DFT results

With HSE, we obtain for the C–W complex (C_O–W_Hf) in monoclinic HfO2 in P2_1/c (charge -2, spin 1, on the O site with 4 Hf at a mean 2.20 Å, about C1 symmetry, nucleus: Hf with 7 O at 2.02 to 2.31 Å, 3.29 Å from the atom with the most spin) a net spin on the atom (in its Voronoi cell) of 0.002 electrons and a net d spin on the atom (in its PAW sphere) of 0.002 electrons.